transition-state theory on r2SCAN+rVV10 run on H₁₂Si₁₀₈ model of a-Si:H with 10% H, reaction Si-Si + H2 → Si-H + H-Si of one molecule with one Si-Si bond, selected typical bond: 2.33 Å, target Si coordination: 4 Si, leaving Si coordination: 4 Si, angles to the bond at the leaving atom: 89°, 111°, 134° (remark: not checked against measurements; a learned potential made the glass; other bonds change too; no tunnelling or back reaction) finished: log10 of the prefactor in s⁻¹ (including the zero-point term, 25 °C) = 10.6, log10 of the rate constant in s⁻¹ (once the molecule is beside the bond, 400 °C) = -4.2, log10 of the prefactor in s⁻¹ (including the zero-point term, 400 °C) = 9.9, log10 of the rate constant in s⁻¹ (once the molecule is beside the bond, 900 °C) = 1.5, log10 of the prefactor in s⁻¹ (including the zero-point term, 900 °C) = 9.6
r2SCAN+rVV10 run on α-cristobalite SiO2(101) with 4.9 single silanols per nm², band of the symmetric Si-O stretch of O bonded to two Si (mixed with the motion of the slab's own bonds; skeletal bend at Si bonded to C and three O; one mode per cell) at the reacting site after the step O-H* + SiPh(OMe)3 → O-SiPh(OMe)2* + MeOH, 1.6 nm² cell (remark: the product may have lower forms; less sure, as it couples to atoms that were held) finished: share of the named motion in the band = 23 %
rev-vdW-DF2 run on reaction CH₃C(CH₃)N* + O* → CH₃C(CH₂)N* + OH* on the Mo(110) surface (remark: this method missed its lab check) finished: activation barrier from the separately adsorbed reactants = 1.28 eV
r2SCAN-D4/SMD//B3LYP-D4 run on attack by H₂O₂, with retention of its O–O bond, that ruptures the Ge–O bond of a Ge(OGeH₃)(OH)₂-OGeH₃ cluster representing GeO₂ in aqueous medium, 3 additional explicit H₂O, etchant at 1 mol L⁻¹, associative reaction path (remark: this method missed its lab check) finished: Gibbs energy of the reactant complex relative to the separated reactants (25 °C) = 8.9 kJ/mol, Gibbs energy of the first transition state relative to the separated reactants (Ge-O forms and 3 H transfers, 25 °C) = 52.7 kJ/mol, Gibbs energy of the first intermediate relative to the separated reactants (adduct, 25 °C) = 28.0 kJ/mol, Gibbs energy of the second intermediate relative to the separated reactants (adduct, 25 °C) = 27.9 kJ/mol, Gibbs energy of the second transition state relative to the separated reactants (Ge-O breaks, 25 °C) = 41.1 kJ/mol, Gibbs energy of the product complex relative to the separated reactants (25 °C) = 33.1 kJ/mol
r2SCAN run on interstitial O at the coincidence interface of tetragonal MoSi2(110) with TiN(001), one solute per 1.06 nm² of interface, lattice-matched at 6:12 surface cells with a 1.7° twist, mismatch strain of 2.7% and -3.8% taken up by TiN (remark: not checked against measurements; an idealized interface, with no sites tried inside the TiN) finished: free-surface segregation energy from an interstitial site in bulk MoSi2 (negative if bound) (solute on the TiN fracture surface) = -4.45 eV
optB88-vdW//r2SCAN+rVV10 run on pristine Ru(0001), H2 adsorbed on a full inhibitor layer of aniline (bound by aniline → C6H6N* + ½ H2; 1.9 per nm²), 1.57 nm² supercell (remark: r2SCAN+rVV10 missed its lab check on layers' densities and losses) finished: molecular adsorption energy (negative if bound) = -0.31 eV
PBEsol + Kubo-Greenwood run on Al₃Hf (amorphous), melt-and-quench structure, atoms held fixed (remark: the same calculation in r2SCAN missed its lab check on glasses; a learned potential made the glass) finished: residual resistivity = 134 μΩ cm
HISS run on interstitial H in amorphous In-Ga-Zn oxide (In:Ga:Zn = 1:1:4), 156-atom sample no. 5, Fermi level at the conduction band minimum, against ½H2 (remark: a learned potential made the glass; not checked against measurements; includes a lasting rearrangement of the glass) finished: formation energy at the most stable site (charge -1, as a hydroxyl beside two trapped electrons) = -0.14 eV
LAK on r2SCAN geometries run on low-density a-InGaZnO₄ (ρ = 4.75 g/cm³), O atom (neighbours Zn at 1.79 Å (which has 3 O), Ga at 1.87 Å (4 O), In at 2.39 Å (6 O); 3.52 Å from the defect) at an O vacancy (charge +1; the missing O was bonded to 1 In, 1 Ga and 2 Zn; nearest metals Zn at 2.1 Å, Ga at 2.2 Å, In at 2.4 Å, Zn at 2.9 Å and Zn at 2.9 Å) (remark: not checked against measurements; a learned potential made the glass; this form is never the stable one in HSE06) finished: isotropic ¹⁷O hyperfine coupling = -23.2 MHz, principal ¹⁷O hyperfine value (smallest in size) = -14.6 MHz, principal ¹⁷O hyperfine value (middle in size) = -14.9 MHz, principal ¹⁷O hyperfine value (largest in size) = -40.0 MHz
HSE06 run on HfZrO4 (space group Pc), Ti on Hf's site, polar orthorhombic phase, Hf and Zr in alternate (001) planes, charge +2, spin 1, about C1 symmetry, nucleus: O with 2 Zr at 2.19 to 2.31 Å, 1 Ti at 2.21 Å and 1 O at 2.49 Å, with the most spin (remark: a lower, rearranged state exists) finished: isotropic ¹⁷O hyperfine coupling a = -23.8 MHz, axial ¹⁷O hyperfine coupling b (A∥ = a + 2b) = -63.2 MHz, quadrupole coupling eQVzz/h of ¹⁷O = -14.1 MHz, field-gradient asymmetry η = 0.13, net spin on the atom (in its Voronoi cell) = 0.853 electrons, net s spin on the atom (in its PAW sphere) = 0.012 electrons
r2SCAN+rVV10 run on an antiparallel bilayer of HfS2 in AbC AcB stacking, under a vertical pressure of 4 GPa, sites lettered from the bottom, anions in capitals (remark: not checked against measurements) finished: interlayer spacing between the facing atomic planes = 2.724 Å, electrostatic potential step (vacuum above minus below) = 28.4 mV, interlayer shear mode of rigid layers = 22.2 cm-1, interlayer breathing mode of rigid layers = 52.1 cm-1, mean electrostatic potential at the upper layer's atoms minus the lower's = 16.7 mV, electron transfer from the lower layer to the upper = -0.68 ×10¹² cm⁻²
HSE06-D3(BJ)//r2SCAN+rVV10 with a CCSD(T) cluster correction run on otherwise H-saturated Si(001)(2×1), reaction SiH2Cl2(g) → SiH2Cl* + Cl* (dissociative adsorption) at the two atoms of one dimer (bare Si and bare Si), 2.36 nm² surface cell (remark: r2SCAN+rVV10 missed its lab check on barriers) finished: activation barrier (from the adsorbed state) = 0.12 eV, transition-state energy (relative to the separated reactants) = -0.27 eV, reverse barrier = 2.16 eV, overall barrier (largest rise from any state to a later one) = 0.12 eV
PBE0-D3(BJ)//ωB97X-D3(BJ) (ωB97X-V for some structures) run on reactant complex of the gas-phase oxidative addition MoCp(CO)(NO) + CH3OH → MoH(CH3O)Cp(CO)(NO), singlet state (remark: not checked against measurements) finished: enthalpy at 298 K relative to the separated reactants = -103.1 kJ/mol
ωB97M-V/SMD//B3LYP-D4 run on the aqueous cleavage of the Si-O bond of Si(OH)3-OGe(OH)3 (a cluster model of SiGe's oxide) by H3PO4, 3 further explicit waters, etchant at 1 mol/L, associative path (remark: this method missed its lab check) finished: gas-phase electronic part of the Gibbs energy barrier at 25 °C = -122.0 kJ/mol, continuum solvation part of the Gibbs energy barrier at 25 °C = 98.4 kJ/mol, zero-point part of the Gibbs energy barrier at 25 °C = 16.3 kJ/mol, thermal enthalpy part of the Gibbs energy barrier at 25 °C = -8.5 kJ/mol, entropic (-TΔS) part of the Gibbs energy barrier at 25 °C = 77.4 kJ/mol
LAK on r2SCAN geometries run on amorphous In-Ga-Zn-O (In:Ga:Zn = 5:1:3), In atom (bonded to 6 O; 3.85 Å from the defect) at interstitial H (charge -1; as H on metal; nearest metals In at 1.9 Å, In at 1.9 Å, In at 2.5 Å, In at 2.8 Å and Zn at 3.3 Å) (remark: such values missed their lab check, which had only other elements; a learned potential made the glass; usually not the lowest form at this charge) finished: quadrupole coupling C_Q of ¹¹⁵In = -162 MHz
HSE06 on r2SCAN+rVV10 geometries run on Ti-doped wurtzite ZnO with Ti on 2.08% of cation sites and charge-compensating vacancies on 2.08% of cation sites, stress-free, single Zn₄₆TiO₄₈ special quasirandom structure, lowest-barrier path found without constraints for polarization reversal in 48 formula units finished: calculated band gap (at the transition state) = 2.53 eV
optB88-vdW//rev-vdW-DF2 run on reaction C2* → 2 C* on Si-terminated tetragonal WSi2(112) (remark: the same calculation in rev-vdW-DF2 missed its lab check; the surface itself rearranges) finished: activation barrier from the adsorbed reactant = 1.62 eV
optB88-vdW//rev-vdW-DF2 run on dissociation of adsorbed CH₂CH into adsorbed C₂H₂ and H on Ir(111) (remark: not checked against measurements) finished: reaction energy (each species adsorbed separately) = -0.29 eV
dielectric-dependent range-separated hybrid r2SCAN run on an adatom of H on free-standing monolayer WS2 (2H) under 2% biaxial tension finished: most stable charge with Fermi level in mid gap = 1 e, highest stable charge = 1 e, lowest stable charge = -1 e
PBEsol run on NiAl (CsCl structure) Σ3 (112)[1-10] STGB containing P substituted for Ni, solute coverage 1.24 atoms/nm² (remark: not checked against measurements) finished: segregation energy from the same sort of site in bulk NiAl (negative if bound) (most stable site) = -0.76 eV
r2SCAN-D4//rev-vdW-DF2 run on solid Ta(C2H6Te)Cl5 (C2H6Te has SMILES C[Te]C), molecular crystal, space group Cmc21, 2 formula units per primitive cell (remark: the same calculation in rev-vdW-DF2 missed its lab check on differences between like compounds) finished: static sublimation energy (no vibrations) = 90.9 kJ/mol, sublimation enthalpy at 298 K = 86.0 kJ/mol, D4 dispersion part of the static sublimation energy = 51.1 kJ/mol
r2SCAN ΔSCF run on amorphous In-Ga-Zn oxide (In:Ga:Zn = 2:2:1), Zn atom (neighbours O at 1.98, 1.99, 2.01, 2.06 and 2.27 Å; nearest metal Ga at 2.72 Å), defect-free, quenched sample 4 (remark: not checked against measurements; a learned potential made the glass) finished: core-level Zn 2p binding-energy shift (relative to its element's mean in the defect-free film) = -0.30 eV
r2SCAN+rVV10 + spin-orbit coupling run on Sb-doped puckered GeS monolayer, Sb on the Ge sublattice, free-standing (remark: such values missed their lab check) finished: transition level above valence band (+1/0) = 1.02 eV, transition level below conduction band (+1/0) = 0.94 eV, transition level relative to the vacuum level (+1/0) = -4.32 eV, transition level above valence band (0/-1) = 1.50 eV, transition level below conduction band (0/-1) = 0.45 eV, transition level relative to the vacuum level (0/-1) = -3.83 eV
transition-state theory on PBE0-D3(BJ) run on gas-phase reaction MoOCl4 + H2 → Mo(O)HCl3 + HCl (remark: not checked against measurements) finished: log10 of the rate per molecule in s⁻¹ under 100 Pa of the co-reactant (200 °C) = -9.4, log10 of the rate per molecule in s⁻¹ under 100 Pa of the co-reactant (300 °C) = -7.0, log10 of the rate per molecule in s⁻¹ under 100 Pa of the co-reactant (400 °C) = -5.4